First-principles data

| compound | case | theory | remark | log10 k_fwd (s⁻¹) at 200 °C | log10 k_fwd (s⁻¹) at 300 °C | log10 k_fwd (s⁻¹) at 400 °C | log10 of the reverse rate constant in s⁻¹ at 300 °C, per site at unit coverages |
|---|---|---|---|---|---|---|---|
| surface reaction CCCHO_ads → HCO_ads + C2_ads over Mo(110) | - | harmonic transition-state theory on RPBE//rev-vdW-DF2 | - | 4.3 | 6.0 | 7.1 | 1.2 |
| reaction RuO(tmm)* → Ru(tmm)* + O* on Ru(10-15) | tmm: trimethylenemethane | harmonic transition-state theory on rev-vdW-DF2 | this method missed its lab check on barriers | 4.9 | 6.3 | 7.3 | 5.3 |